Simulation summary

reaction Ru(acac)2(CO)2* → Ru(CH3C(O)CC(CH3)O)(acac)(CO)2* + H* on Al-terminated RuAl(100) precovered with 1.9 CH3CH(CH2)CH3 per nm², 1.61 nm² cell, acac: acetylacetonate; optB88-vdW//rev-vdW-DF2 (remark: the same calculation in rev-vdW-DF2 missed its lab check on clean surfaces' barriers); activation barrier from the adsorbed reactant 1.27 eV; energy of the transition state less that on the clean surface, both relative to the gas -0.27 eV
2H-AlN, zinc substitutional on aluminum adjacent to a nitrogen vacancy, charge -1, spin 1/2, about Cs symmetry, nucleus: N with 4 Al at 1.87 to 1.89 Å, 1.88 Å from the atom with the most spin; r²SCAN on HSE06 geometries; quadrupole coupling eQVzz/h of ¹⁴N -0.18 MHz; net spin on the atom (in its Voronoi cell) 0.049 electrons
monoclinic O2Zr, indium substitutional on zirconium, charge +1, spin 1, about C1 symmetry, nucleus: O with 2 Zr at 2.17 to 2.32 Å and 1 In at 2.21 Å, with the most spin; r²SCAN on HSE06 geometries (remark: a lower, rearranged state exists); quadrupole coupling eQVzz/h of ¹⁷O -11.9 MHz; net spin on the atom (in its Voronoi cell) 0.747 electrons
interstitial C near the SiO2/4H-SiC interfaces on both polar faces (model 3), SiO2/4H-SiC(0001) Si-face interface 1, 1.3 Å into the amorphous SiO2, neighbours 1 O, 1 Si at q = +2 and 1 O, 2 Si at q = -2; TASK (remark: one site in one model; one charge is only metastable; includes a wider rearrangement of the stack; the same calculation in HSE06 missed its lab check); transition level above valence band of 4H-SiC (+2/+1) -0.46 eV; transition level above valence band of 4H-SiC (0/-1) 3.01 eV; transition level above valence band of 4H-SiC (-1/-2) 3.08 eV
tetragonal (P42/nmc) ZrO2 with Ge on 6.25% of the cation sites and Ti on 6.25% of the cation sites, stress-free, one quasi-random Zr28Ge2Ti2O64 cell; LDA (remark: the same calculation in r2SCAN+rVV10 missed its lab check); mean static permittivity (at fixed strain) 38.1; lowest principal static permittivity (at fixed strain) 23.0; middle principal static permittivity (at fixed strain) 43.6; highest principal static permittivity (at fixed strain) 47.7
non-crystalline In–Ga–Zn oxide with [In]:[Ga]:[Zn] = 2:1:2, Zn atom (bonded to 4 O at 1.91 to 2.00 Å) (the lower in coupling of 2 such), defect-free, melt-quenched sample 5; r²SCAN with semicore states (remark: such values missed their lab check; a learned potential made the glass); quadrupole coupling C_Q of ⁶⁷Zn -18.7 MHz
3C-CSi (space group F-43m, #216), tungsten substitutional on silicon, 3C polytype, charge 0, spin 1, about Td symmetry, nucleus: Si with 4 C at 1.87 to 1.89 Å, 3.12 Å from the atom with the most spin, mean of 12 alike; r²SCAN on HSE06 geometries (remark: the isotropic part lacks core polarization); isotropic ²⁹Si hyperfine coupling a -31.5 MHz; axial ²⁹Si hyperfine coupling b (A∥ = a + 2b) -1.57 MHz
ligand-exchange pathway from GeCl2(CH3)2 + Al(CH3)3 to GeCl(CH3)3 + Al(CH3)2Cl in the gas phase; transition-state theory with Eckart tunneling on ωB97M-V//ωB97X-D3(BJ) (remark: not checked against measurements); log10 of the rate constant in cm³ molecule⁻¹ s⁻¹ (100 °C, high-pressure limit) -24.5; log10 of the rate constant in cm³ molecule⁻¹ s⁻¹ (200 °C, high-pressure limit) -22.6; log10 of the rate constant in cm³ molecule⁻¹ s⁻¹ (300 °C, high-pressure limit) -21.3; log10 of the rate constant in cm³ molecule⁻¹ s⁻¹ (400 °C, high-pressure limit) -20.4
non-crystalline In–Ga–Zn oxide with [In]:[Ga]:[Zn] = 2:3:1, O atom (neighbours Ga at 1.85 Å (which has 4 O), Ga at 1.88 Å (5 O), In at 2.14 Å (5 O)), defect-free cell from quench 2, reconstructed into a lower-energy geometry, 1 eV spectral smearing, energy scale anchored to the experimental peak of ZnO; r²SCAN with a full core hole (remark: not checked against measurements; a learned potential made the glass); peak cross-section of the O K-edge absorption (1st of 3 peaks) 0.87 Mb; peak cross-section of the O K-edge absorption (2nd of 3 peaks) 0.92 Mb; peak cross-section of the O K-edge absorption (3rd of 3 peaks) 0.38 Mb
reaction SiH3N(CH3)2* → SiH2N(CH3)2* + H* on Si-terminated CoSi2(111) precovered with 2.7 Me-amd per nm², 1.49 nm² cell, Me-amd: N,N'-dimethylacetamidinate; rev-vdW-DF2 (remark: this method missed its lab check on clean surfaces' barriers; the layer has a lower arrangement that the search missed; the clean surface was searched harder than the layer; it binds differently on the clean surface; the clean surface's cell may differ in width; the clean surface's value is doubtful); energy of the transition state less that on the clean surface, both relative to the gas 0.84 eV
clean TiN(111), Ti-terminated, etch step Cl2(g) → 2 Cl (each on 3 Ti) (Cl2 breaking its Cl-Cl bond), surface unit cell of 0.93 nm²; r²SCAN+rVV10 (remark: its electronic state is in doubt; r2SCAN+rVV10's magnetism here may be an artefact); zero-point correction to the reaction energy (from the separated reactants to the product) 0.05 eV
C at the Σ13 (431)[-111] symmetric tilt grain boundary in bcc W, interstitial, 3.91 solute atoms per nm²; r²SCAN + Landauer transport (remark: this method missed its lab check on pure metals' clean boundaries; the solute changed the boundary's structure; the functionals differ widely on the added resistance; may not be converged); specific resistance added to the clean boundary's 0.030 fΩ m²; specific resistance 1.52 fΩ m²; mean electron reflection probability 55.5 %; Landauer conductance per area 0.3660 ×10¹⁵ S/m²